Calculated properties

| Formula | Space group | Functional | Density of states within about 0.2 eV of the Fermi level [states/eV per atom] | Spin polarisation near the Fermi level [%] | Shear modulus (Hill average) [GPa] | Young's modulus (Hill average) [GPa] | Elastic constant C11 [GPa] | Elastic constant C12 [GPa] |
|---|---|---|---|---|---|---|---|---|
| Ag₃Co₂ | R3̄m | DFT (PBEsol) | 1.018 | -71.65 | 52.73 | 141.5 | 255.0 | 126.5 |